With DFT-PBEsol, we obtain for TaMoFe4 (P-3m1) (remark: doubtful) a bulk modulus of 251 GPa.

Calculations on Co2TiSnO6 (R3) with MACE-MPA-0 (machine-learned potential) yield a bulk modulus of 164 GPa.

Calculations on NbMo3S4Se4 (P-6m2) with rVV10 yield a bulk modulus of 53 GPa.

Calculations on perovskite YGaO3 (Pnma) with MACE-MPA-0+D3(BJ) (machine-learned potential) yield a bulk modulus of 188 GPa.

With MACE-MPA-0 (machine-learned potential), we obtain for intermetallic Mn2Fe (C2/c) a bulk modulus of 254 GPa.

Calculations on Y5ScAsS5 (P1) with DFT-r2SCAN yield a bulk modulus of 95 GPa.

With MACE-MPA-0 (machine-learned potential), we obtain for Ti4Ru2NiPtBi4 (I-4) a bulk modulus of 119 GPa.

Calculations on Au2In6Sn (P-3m1) with DFT-PBEsol yield a bulk modulus of 58 GPa.